DFT results

ReFeCoGe (F-43m); DFT (PBEsol); energy of formation: 0.16 eV per atom
delta-Pd2Al3, +2% axial strain in the [1-100] direction; rSCAN; density of states within about 0.2 eV of the Fermi level: 0.218 states/eV per atom
Ga2AlB2P5 (R3m), +2% axial strain in the [0001] direction; hybrid DFT (HSE06); calculated smallest direct gap: 1.736 eV
CrFe3Te4 (P-43m), -2% biaxial strain in the (001) plane; DFT (LDA); density of states within about 0.2 eV of the Fermi level: 1.472 states/eV per atom; spin polarisation near the Fermi level: -37.14 %; largest spin moment on one atom: 2.286 μB